When the reaction of Ga(CH3)(NH2)2 with NH3 to form Ga(NH2)3 and CH4 in the gas phase is calculated with ωB97X-D3(BJ), the length of the reacting Ga–C bond in the first reactant is 1.96 Å, the first-reactant Mayer bond order for the Ga–C bond that undergoes reaction is 1.09, the Hirshfeld stockholder charge of the first reactant's gallium atom is 0.53 e, the reacting H-N bond distance in reactant 2 is 1.01 Å and the H–N Mayer bond order in the second reactant (reacting bond) is 1.00.
When the TS of the protolysis Ga(C2H5)2(CH3O)(g) + CH3OH(g) → Ga(C2H5)(CH3O)2(g) + C2H6(g) (on the singlet potential energy surface) is calculated with ωB97X-D3(BJ), the breaking Ga–C bond length is 2.21 Å, the Mayer bond order of the breaking Ga–C bond is 0.56, the breaking H–O bond length is 1.23 Å, the Mayer bond order of the breaking H–O bond is 0.43, the bond-forming Ga···O distance is 1.98 Å and the Mayer bond order of the developing gallium–oxygen bond is 0.54.
When the product complex of the gas-phase ligand exchange GaH2(C2H5) + AlH3 → GaH3 + AlH2(C2H5) (singlet) is calculated with ωB97X-D3(BJ), the Ga-C bond length (bond that breaks during the reaction) is 3.87 Å, the Mayer bond order of the Ga–C bond broken in the reaction is 0.00, the Al-H bond length (bond that breaks during the reaction) is 3.52 Å, the Mayer bond order of the Al–H bond broken in the reaction is 0.00, the d(Ga–H) for the bond formed by the reaction is 1.55 Å and the Mayer bond order of the Ga–H bond formed in the reaction is 0.97.
We ran ωB97X-D3(BJ) on the product complex of the gas-phase ligand exchange Ga(CH3)3 + BBr3 → Ga(CH3)2Br + BBr2CH3 (singlet) and found that its Ga-C bond length (bond that breaks during the reaction) is 4.02 Å, its Mayer bond order of the Ga–C bond broken in the reaction is 0.00, its B-Br bond length (bond that breaks during the reaction) is 2.12 Å, its Mayer bond order of the B–Br bond broken in the reaction is 0.82, its d(Ga–Br) for the bond formed by the reaction is 2.52 Å and its Mayer bond order of the Ga–Br bond formed in the reaction is 0.50.